[GGA-PBEsol] orthorhombic Cd2PbS3 in Imm2, no. 44, +1.5% [001] uniaxial strain: εs = 11.2
[GGA-PBEsol] Na2TeO4 in I4/mmm: εs = 60.4
[GGA-PBEsol] hexagonal KNbTe2 in P-6m2, no. 187 (remark: doubtful): εs = 15.8
[r²SCAN] MgZn4SeTe4 in Imm2, -1.2% uniaxial strain along [001]: εs = 9.8
[GGA-PBEsol] monoclinic Cs2NbRbSe3Te in Cm, no. 8: εs = 8.6
[r²SCAN] gallium(III) nitride, biaxially strained by +1% in the (10-10) plane: εs = 10.1 [lab value: unstrained GaN (P63mc): static permittivity 9 (300 K)]
[r²SCAN] Y2Se3 in R-3c: εs = 15.8
[r2SCAN+D3(BJ)-ATM] Sc2AlF9 in P-3m1, -1.6% biaxial strain in the (0001) plane: εs = 6.4